Calculated properties

Calculations on Al replacing In near the interface of an amorphous Al2O3 layer on amorphous In3GaZn2O8 (0.1 Å into the amorphous Al2O3 from interface 1, at a site bonded to 5 O) with HSE06 (remark: one site in one model; a metastable level; the glass itself may hold the carrier; this method missed its lab check; includes rebonding) yield a vertical charge transition level above the VBM of amorphous In3GaZn2O8 (charge +1 → 0) of 2.39 eV, a relaxation energy after the vertical transition from charge +1 to 0 of 1.62 eV and a 1D configuration coordinate offset ΔQ, charge states +1/0 of 13.3 amu^½ Å.
With HSE06, we obtain for Zn replacing Hf near the interface of an amorphous HfO2 layer on amorphous In3GaZn2O8 (2.0 Å into the amorphous HfO2 from interface 1, at a site bonded to 8 O) (remark: one site in one model; a metastable level; includes a wider rearrangement of the stack; not converged with the cell's size; this method missed its lab check; includes rebonding) a vertical charge transition level above the VBM of amorphous In3GaZn2O8 (charge -2 → -1) of -0.26 eV, a relaxation energy after the vertical transition from charge -2 to -1 of 1.57 eV and a 1D configuration coordinate offset ΔQ, charge states -1/-2 of 9.1 amu^½ Å.